Calculated properties

Cmcm YGe(010) on Pm-3m PdCu3(111)
functional: r²SCAN+rVV10
work of separation (WoS): 2.83 J m⁻²
smallest cross-interface atomic separation: 2.41 Å
contact potential: -0.52 eV

P-6m2 WC(10-11) on P-3m1 CaCd2As2(0001)
functional: r²SCAN+rVV10
remark: this method failed a lab check: work of separation
work of separation (WoS): 2.31 J m⁻²

rhombohedral Bi$_3$Se$_4$(0001) on hexagonal magnesium(0001)
functional: r²SCAN+rVV10
work of separation (WoS): 1.52 J m⁻²
smallest cross-interface atomic separation: 2.51 Å
contact potential: 0.75 eV

nickel(001) on a titanium dioxide (100) (rutile structure) substrate
functional: r²SCAN+rVV10
remark: this method failed a lab check: a work of adhesion's change between two substrates
interfacial cleavage energy: 1.48 J m⁻²
adhesion work (no more than twice the surface energy of the metal): 1.48 J m⁻²
Young contact angle θ$_Y$: 119 deg
experiment: Ni on TiO2: work of adhesion = 1.76 J/m² (liquid metal, sessile drop)

Pmc21 InGaN2(100) [wurtzite (11-20)] on P42/nmc Zn3P2(001)
functional: r²SCAN+rVV10
work of separation (WoS): 1.37 J m⁻²
smallest cross-interface atomic separation: 1.73 Å
interface dipole potential step ΔV: -0.06 eV

C2/c Cu6Sn5(100) on I41/amd TiO2(101)
functional: r²SCAN+rVV10
remark: this method failed a lab check: work of separation
work of separation (WoS): 0.68 J m⁻²

scandium(0001) on a dinickel silicide (210) (Co2Si structure) substrate
functional: r²SCAN+rVV10
remark: this method failed its lab check
interfacial cleavage energy: 3.72 J m⁻²
adhesion work (no more than twice the surface energy of the metal): 3.00 J m⁻²
Young contact angle θ$_Y$: 0 deg

copper(111) on a lanthanum hexaboride (111) (calcium hexaboride structure) substrate
functional: r²SCAN+rVV10
interfacial cleavage energy: 2.03 J m⁻²
adhesion work (no more than twice the surface energy of the metal): 2.03 J m⁻²
Young contact angle θ$_Y$: 84 deg
equilibrium interface separation d$_{eq}$: 1.84 Å